First-principles data

Compound	Symmetry	System	Theory	Remark	Electron band mass [m_e]
barium zirconium oxide	I4/mcm	ε = -1.5% along [001], all other strain components zero	r2SCAN meta-GGA	-	0.51
O6PPbSb	P312	-	mBJ	-	0.47
lead tin titanium oxide (Pb3SnTi2O9)	P4mm	-	DFT (PBE)	-	0.53
3R-tungsten(IV) sulfide	-	-3.6% biaxial strain in (0001), no Poisson relaxation	PBE+D3(BJ)	-	0.41
tantalum niobium oxide (Ta2Nb4O15)	Cm	-	rSCAN	doubtful	1.31
ordered CuCl0.25I0.75	Cm	-	DFT (PBEsol)	-	0.18
magnesium monosulfide	P6_3mc	-	DFT (PBEsol)	-	0.25
N4PbSi2	P2_1/m	-	GFN1-xTB (tight binding)	-	0.62
SnZnS2	R3m	on the lattice of SnZnSe2	optB86b-vdW	-	0.40
ordered Ge0.25Si0.75O2	C2	biaxial ε∥ = +2%, (001) plane	DFT (PBEsol)	-	0.62
Sr2TiSnO6	Fm-3m	-1% biaxial strain in the (001) plane	DFT (PBEsol)	doubtful	2.92
HfSe2SnTe2	C2	ε = +1.5% along [100], all other strain components zero	r2SCAN meta-GGA	-	0.54
Zn2STe	P3m1	+2.25% shear strain between [1-100] and [11-20]	DFT-LDA	-	0.11
high-temperature clinoenstatite (MgSiO3)	C2/c	-	DFT (PBEsol)	-	0.42
yttrium orthoscandate	P3m1	-	DFT (PBE)	-	0.99
orthorhombic gadolinium scandium oxide	-	ε = +1.6% along [010], all other strain components zero	r2SCAN meta-GGA	-	2.29
Mg4SeSnTe4	R3m	-	r2SCAN meta-GGA	-	0.24
strontium zirconium lead oxide (Sr2ZrPbO6)	P4/m	-	DFT (PBEsol)	-	0.33
N2OTiZr	Cm	at p = 5 GPa	DFT (PBE)	-	1.15
Bi2PbZrO6	Pmm2	-	DFT (PBEsol)	-	0.59
K3NaO6Te2	P-3	-	r²SCAN+D4	-	1.18
Hg2PbSeTe2	Imm2	in the unit cell of PbCd2SeTe2	PW91	doubtful	0.21
Mg2CdHgTe4	Cm	-	DFT (PBE)	-	0.11
rutile-type nickelous fluoride	-	biaxial ε∥ = +1.6%, (001) plane	PBEsol+U	-	1.98